MnZnBaSe3 [Cmcm] by r2SCAN+rVV10 → RMS atomic displacement (Ba, a axis, 298 K) 0.094 Å, √⟨u_b²⟩ of Ba at 298 K 0.106 Å, root-mean-square displacement of barium along the c axis at 298 K 0.147 Å, RMS atomic displacement (Zn, a axis, 298 K) 0.104 Å, √⟨u_b²⟩ of Zn at 298 K 0.108 Å, root-mean-square displacement of zinc along the c axis at 298 K 0.113 Å
HfZnN2 [P3m1] by DFT-r2SCAN → root-mean-square displacement of zinc along the c axis at 298 K 0.060 Å, rms thermal displacement of Zn atoms normal to the c axis at 298 K 0.092 Å, root-mean-square displacement of hafnium along the c axis at 298 K 0.068 Å, rms thermal displacement of Hf atoms normal to the c axis at 298 K 0.056 Å, root-mean-square displacement of nitrogen along the c axis at 298 K 0.063 Å, rms thermal displacement of N atoms normal to the c axis at 298 K 0.065 Å
lithium tellurite [C2/c] by r2SCAN+rVV10 → RMS atomic displacement (O, a axis, 298 K) 0.107 Å, √⟨u_b²⟩ of O at 298 K 0.095 Å, root-mean-square displacement of oxygen along the c axis at 298 K 0.129 Å
ZnLuPO [R-3m] by DFT-r2SCAN → root-mean-square displacement of oxygen along the c axis at 298 K 0.072 Å, rms thermal displacement of O atoms normal to the c axis at 298 K 0.080 Å
ScPtCa2O6 [P21/c] by DFT-r2SCAN → RMS atomic displacement (Ca, a axis, 298 K) 0.084 Å, √⟨u_b²⟩ of Ca at 298 K 0.080 Å, root-mean-square displacement of calcium along the c axis at 298 K 0.087 Å, RMS atomic displacement (Pt, a axis, 298 K) 0.051 Å, √⟨u_b²⟩ of Pt at 298 K 0.049 Å, root-mean-square displacement of platinum along the c axis at 298 K 0.050 Å
LiNiO2 [C2/m] by r2SCAN+U → RMS atomic displacement (Li, a axis, 298 K) 0.119 Å, √⟨u_b²⟩ of Li at 298 K 0.113 Å, root-mean-square displacement of lithium along the c axis at 298 K 0.108 Å, RMS atomic displacement (Ni, a axis, 298 K) 0.058 Å, √⟨u_b²⟩ of Ni at 298 K 0.050 Å, root-mean-square displacement of nickel along the c axis at 298 K 0.063 Å
IrInO4 [P21/c] by DFT-r2SCAN → RMS atomic displacement (O, a axis, 298 K) 0.076 Å, √⟨u_b²⟩ of O at 298 K 0.079 Å, root-mean-square displacement of oxygen along the c axis at 298 K 0.073 Å
Ag6GeO8S [I41/amd] by DFT-r2SCAN → root-mean-square displacement of silver along the c axis at 298 K 0.115 Å, rms thermal displacement of Ag atoms normal to the c axis at 298 K 0.118 Å, root-mean-square displacement of germanium along the c axis at 298 K 0.088 Å, rms thermal displacement of Ge atoms normal to the c axis at 298 K 0.088 Å, root-mean-square displacement of sulfur along the c axis at 298 K 0.100 Å, rms thermal displacement of S atoms normal to the c axis at 298 K 0.092 Å
Dy2CoS2O14Te2 [P-1] by r2SCAN+U → RMS atomic displacement (O, a axis, 298 K) 0.115 Å, √⟨u_b²⟩ of O at 298 K 0.108 Å, root-mean-square displacement of oxygen along the c axis at 298 K 0.106 Å
GeTe2F12 [Pnnm] by r2SCAN+rVV10 → RMS atomic displacement (Ge, a axis, 298 K) 0.137 Å, √⟨u_b²⟩ of Ge at 298 K 0.110 Å, root-mean-square displacement of germanium along the c axis at 298 K 0.120 Å, RMS atomic displacement (Te, a axis, 298 K) 0.137 Å, √⟨u_b²⟩ of Te at 298 K 0.135 Å, root-mean-square displacement of tellurium along the c axis at 298 K 0.128 Å
NH4CsF2 [Pnma] by DFT-r2SCAN → RMS atomic displacement (H, a axis, 298 K) 0.211 Å, √⟨u_b²⟩ of H at 298 K 0.196 Å, root-mean-square displacement of hydrogen along the c axis at 298 K 0.215 Å, RMS atomic displacement (F, a axis, 298 K) 0.211 Å, √⟨u_b²⟩ of F at 298 K 0.181 Å, root-mean-square displacement of fluorine along the c axis at 298 K 0.187 Å
TiZrN2 [R-3m] by DFT-r2SCAN → root-mean-square displacement of zirconium along the c axis at 298 K 0.056 Å, rms thermal displacement of Zr atoms normal to the c axis at 298 K 0.052 Å, root-mean-square displacement of titanium along the c axis at 298 K 0.060 Å, rms thermal displacement of Ti atoms normal to the c axis at 298 K 0.065 Å, root-mean-square displacement of nitrogen along the c axis at 298 K 0.060 Å, rms thermal displacement of N atoms normal to the c axis at 298 K 0.061 Å
potassium aluminum hydroxycarbonate [Cmcm] by DFT-r2SCAN → RMS atomic displacement (H, a axis, 298 K) 0.182 Å, √⟨u_b²⟩ of H at 298 K 0.143 Å, root-mean-square displacement of hydrogen along the c axis at 298 K 0.158 Å, RMS atomic displacement (C, a axis, 298 K) 0.131 Å, √⟨u_b²⟩ of C at 298 K 0.088 Å, root-mean-square displacement of carbon along the c axis at 298 K 0.100 Å
CoZnSi2O6 [C2/c] by r2SCAN+U → RMS atomic displacement (Zn, a axis, 298 K) 0.090 Å, √⟨u_b²⟩ of Zn at 298 K 0.089 Å, root-mean-square displacement of zinc along the c axis at 298 K 0.076 Å, RMS atomic displacement (Co, a axis, 298 K) 0.079 Å, √⟨u_b²⟩ of Co at 298 K 0.085 Å, root-mean-square displacement of cobalt along the c axis at 298 K 0.066 Å
SnZnCu2SeS3 [P1] by DFT-r2SCAN → RMS atomic displacement (Sn, a axis, 298 K) 0.095 Å, √⟨u_b²⟩ of Sn at 298 K 0.095 Å, root-mean-square displacement of tin along the c axis at 298 K 0.092 Å, RMS atomic displacement (Se, a axis, 298 K) 0.099 Å, √⟨u_b²⟩ of Se at 298 K 0.095 Å, root-mean-square displacement of selenium along the c axis at 298 K 0.093 Å
CdMg3Te4 [P-4m2] by r2SCAN+rVV10 → root-mean-square displacement of magnesium along the c axis at 298 K 0.142 Å, rms thermal displacement of Mg atoms normal to the c axis at 298 K 0.141 Å, root-mean-square displacement of cadmium along the c axis at 298 K 0.154 Å, rms thermal displacement of Cd atoms normal to the c axis at 298 K 0.150 Å, root-mean-square displacement of tellurium along the c axis at 298 K 0.131 Å, rms thermal displacement of Te atoms normal to the c axis at 298 K 0.129 Å
CuCaO2 [Cmcm] by DFT-r2SCAN → RMS atomic displacement (O, a axis, 298 K) 0.115 Å, √⟨u_b²⟩ of O at 298 K 0.071 Å, root-mean-square displacement of oxygen along the c axis at 298 K 0.079 Å
Na4BaCl6 [Cmcm] by r2SCAN+rVV10 → RMS atomic displacement (Na, a axis, 298 K) 0.146 Å, √⟨u_b²⟩ of Na at 298 K 0.144 Å, root-mean-square displacement of sodium along the c axis at 298 K 0.137 Å, RMS atomic displacement (Ba, a axis, 298 K) 0.097 Å, √⟨u_b²⟩ of Ba at 298 K 0.147 Å, root-mean-square displacement of barium along the c axis at 298 K 0.142 Å
tellurium(VI) oxide [Pnma] by DFT-r2SCAN → RMS atomic displacement (Te, a axis, 298 K) 0.048 Å, √⟨u_b²⟩ of Te at 298 K 0.048 Å, root-mean-square displacement of tellurium along the c axis at 298 K 0.048 Å, RMS atomic displacement (O, a axis, 298 K) 0.078 Å, √⟨u_b²⟩ of O at 298 K 0.074 Å, root-mean-square displacement of oxygen along the c axis at 298 K 0.073 Å
CoInF6 [P-1] by r2SCAN+U → RMS atomic displacement (Co, a axis, 298 K) 0.103 Å, √⟨u_b²⟩ of Co at 298 K 0.097 Å, root-mean-square displacement of cobalt along the c axis at 298 K 0.085 Å, RMS atomic displacement (In, a axis, 298 K) 0.106 Å, √⟨u_b²⟩ of In at 298 K 0.101 Å, root-mean-square displacement of indium along the c axis at 298 K 0.088 Å
Na4VO5H [Pnma] by DFT-r2SCAN → RMS atomic displacement (O, a axis, 298 K) 0.126 Å, √⟨u_b²⟩ of O at 298 K 0.120 Å, root-mean-square displacement of oxygen along the c axis at 298 K 0.125 Å, RMS atomic displacement (H, a axis, 298 K) 0.203 Å, √⟨u_b²⟩ of H at 298 K 0.222 Å, root-mean-square displacement of hydrogen along the c axis at 298 K 0.156 Å
PrB2O4Cl [P-1] by DFT-r2SCAN → RMS atomic displacement (O, a axis, 298 K) 0.076 Å, √⟨u_b²⟩ of O at 298 K 0.074 Å, root-mean-square displacement of oxygen along the c axis at 298 K 0.125 Å, RMS atomic displacement (Cl, a axis, 298 K) 0.141 Å, √⟨u_b²⟩ of Cl at 298 K 0.106 Å, root-mean-square displacement of chlorine along the c axis at 298 K 0.096 Å
AgYO2 [P63/mmc] by DFT-r2SCAN → root-mean-square displacement of silver along the c axis at 298 K 0.078 Å, rms thermal displacement of Ag atoms normal to the c axis at 298 K 0.157 Å, root-mean-square displacement of yttrium along the c axis at 298 K 0.106 Å, rms thermal displacement of Y atoms normal to the c axis at 298 K 0.068 Å, root-mean-square displacement of oxygen along the c axis at 298 K 0.083 Å, rms thermal displacement of O atoms normal to the c axis at 298 K 0.089 Å
MgAl2Te4 [I-42m] by r2SCAN+rVV10 → root-mean-square displacement of magnesium along the c axis at 298 K 0.125 Å, rms thermal displacement of Mg atoms normal to the c axis at 298 K 0.134 Å, root-mean-square displacement of aluminum along the c axis at 298 K 0.123 Å, rms thermal displacement of Al atoms normal to the c axis at 298 K 0.114 Å, root-mean-square displacement of tellurium along the c axis at 298 K 0.117 Å, rms thermal displacement of Te atoms normal to the c axis at 298 K 0.116 Å
SnSr2O2S2 [C2/m] by DFT-r2SCAN → RMS atomic displacement (Sr, a axis, 298 K) 0.104 Å, √⟨u_b²⟩ of Sr at 298 K 0.089 Å, root-mean-square displacement of strontium along the c axis at 298 K 0.095 Å, RMS atomic displacement (Sn, a axis, 298 K) 0.069 Å, √⟨u_b²⟩ of Sn at 298 K 0.092 Å, root-mean-square displacement of tin along the c axis at 298 K 0.094 Å
Y13La3O24 [C2] by DFT-r2SCAN → RMS atomic displacement (La, a axis, 298 K) 0.067 Å, √⟨u_b²⟩ of La at 298 K 0.068 Å, root-mean-square displacement of lanthanum along the c axis at 298 K 0.066 Å, RMS atomic displacement (Y, a axis, 298 K) 0.065 Å, √⟨u_b²⟩ of Y at 298 K 0.064 Å, root-mean-square displacement of yttrium along the c axis at 298 K 0.065 Å
Zr2CuNaF11 [P-1] by DFT-r2SCAN → RMS atomic displacement (Zr, a axis, 298 K) 0.089 Å, √⟨u_b²⟩ of Zr at 298 K 0.086 Å, root-mean-square displacement of zirconium along the c axis at 298 K 0.079 Å, RMS atomic displacement (F, a axis, 298 K) 0.158 Å, √⟨u_b²⟩ of F at 298 K 0.153 Å, root-mean-square displacement of fluorine along the c axis at 298 K 0.147 Å
K2TP [P21/c] by r2SCAN+rVV10 → RMS atomic displacement (K, a axis, 298 K) 0.150 Å, √⟨u_b²⟩ of K at 298 K 0.152 Å, root-mean-square displacement of potassium along the c axis at 298 K 0.141 Å, RMS atomic displacement (H, a axis, 298 K) 0.174 Å, √⟨u_b²⟩ of H at 298 K 0.261 Å, root-mean-square displacement of hydrogen along the c axis at 298 K 0.165 Å
SmPS [Pnma] by DFT-r2SCAN → RMS atomic displacement (Sm, a axis, 298 K) 0.071 Å, √⟨u_b²⟩ of Sm at 298 K 0.069 Å, root-mean-square displacement of samarium along the c axis at 298 K 0.081 Å, RMS atomic displacement (P, a axis, 298 K) 0.084 Å, √⟨u_b²⟩ of P at 298 K 0.083 Å, root-mean-square displacement of phosphorus along the c axis at 298 K 0.083 Å
zinc fluosilicate [R-3] by DFT-r2SCAN → root-mean-square displacement of zinc along the c axis at 298 K 0.085 Å, rms thermal displacement of Zn atoms normal to the c axis at 298 K 0.088 Å, root-mean-square displacement of silicon along the c axis at 298 K 0.073 Å, rms thermal displacement of Si atoms normal to the c axis at 298 K 0.078 Å, root-mean-square displacement of fluorine along the c axis at 298 K 0.105 Å, rms thermal displacement of F atoms normal to the c axis at 298 K 0.104 Å
Cr4AlPdS8 [I-4m2] by DFT-r2SCAN → root-mean-square displacement of palladium along the c axis at 298 K 0.127 Å, rms thermal displacement of Pd atoms normal to the c axis at 298 K 0.080 Å, root-mean-square displacement of aluminum along the c axis at 298 K 0.081 Å, rms thermal displacement of Al atoms normal to the c axis at 298 K 0.079 Å, root-mean-square displacement of chromium along the c axis at 298 K 0.079 Å, rms thermal displacement of Cr atoms normal to the c axis at 298 K 0.077 Å
C38-type manganese aluminum germanide by DFT-r2SCAN → root-mean-square displacement of manganese along the c axis at 298 K 0.064 Å, rms thermal displacement of Mn atoms normal to the c axis at 298 K 0.072 Å, root-mean-square displacement of aluminum along the c axis at 298 K 0.071 Å, rms thermal displacement of Al atoms normal to the c axis at 298 K 0.086 Å, root-mean-square displacement of germanium along the c axis at 298 K 0.067 Å, rms thermal displacement of Ge atoms normal to the c axis at 298 K 0.074 Å